formula & space group & system & method & remark & result \\
\hline
trigonal Ba$_3$Fe$_2$PbO$_9$ & P$\bar{3}$m1 & - & r2SCAN & not the ground state; doubtful & spin polarization near the Fermi level 72.83 % \\
tetragonal RuRhNi$_2$Cu$_8$ & I4/mmm & - & HLE17 & doubtful & spin polarization near the Fermi level -12.41 % \\
cubic CmPt$_2$ & Fd$\bar{3}$m & +1% axial strain in the [111] direction & PBEsol & doubtful & spin polarization near the Fermi level -5.18 % \\
monoclinic Ca$_2$FeN$_2$ & C2/m & - & LDA & not the ground state & spin polarization near the Fermi level 0.24 %; largest local magnetic moment (spin contribution) 1.386 μ_B \\
cubic RuPtAgAl & F$\bar{4}$3m & - & HSEsol & - & spin polarization near the Fermi level -48.28 %; largest local magnetic moment (spin contribution) 1.667 μ_B \\
tetragonal Ce$_2$PdRh$_5$B$_2$ & I4/mmm & - & PBEsol & - & spin polarization near the Fermi level 86.26 %; largest local magnetic moment (spin contribution) 0.482 μ_B \\
orthorhombic Mn$_3$Pt$_4$Ni$_4$ & Immm & biaxially strained by -2.25% in the (001) plane & PBEsol & not the ground state; doubtful: the cells may be in different spin or electronic states, so their differences needn't come from the stated change & spin polarization near the Fermi level 29.80 % \\
Co2PdFe9 & P4/mmm & - & PBEsol & - & spin polarization near the Fermi level -31.09 %; largest local magnetic moment (spin contribution) 2.728 μ_B \\
Fe4CoAl2 & R-3m & at 4 GPa & PBEsol & - & spin polarization near the Fermi level 26.92 %; largest local magnetic moment (spin contribution) 2.015 μ_B; MCA energy (positive for easy-axis anisotropy) 0.087 meV/atom; volumetric magnetocrystalline anisotropy K$_{mc}$ (positive for easy axis, negative for easy plane) 1.269 MJ/m³; atomic orbital magnetic moment (most magnetic element) 0.039 μ_B \\
Rb2TlRuF6 & Fm-3m & - & PBEsol & - & spin polarization near the Fermi level -99.98 %; largest local magnetic moment (spin contribution) 0.822 μ_B \\
rhombohedral Mo$_3$CrN$_4$ & R$\bar{3}$m & - & LDA & - & spin polarization near the Fermi level 23.55 % \\
MoS2 & Pa-3 & at 2 GPa & LDA & doubtful & spin polarization near the Fermi level 2.82 % \\